* Y$_6$SbTe$_3$Se$_2$ (C2/m): r2SCAN+rVV10 real dielectric function ε$_1$(633 nm) -0.70, imaginary part of the dielectric constant at a wavelength of 633 nm 4.1
* Rb$_2$O$_2$ (Immm): r²SCAN average Bader charge of Rb 0.82 e, average Bader charge of O -0.82 e
* PtF$_5$ (C2/c): r2SCAN+rVV10 bulk modulus 29 GPa
* ordered ZrSb$_{0.5}$As$_{0.5}$ (R3m): r²SCAN principal EFG component V$_{zz}$ at the Sb site -1.70 ×10²¹ V/m², asymmetry parameter of the electric field gradient at Sb 0.00, magnitude of e²qQ/h at the Sb site 22.4 MHz, highest Sb NQR frequency 6.71 MHz, principal EFG component V$_{zz}$ at the As site 2.64 ×10²¹ V/m², asymmetry parameter of the electric field gradient at As 0.00